Within r2SCAN, Sr4C3 [P4/mmm, #123] (remark: the magnetic order is undecided) is found to have a net spin moment of 0.20 μB per atom.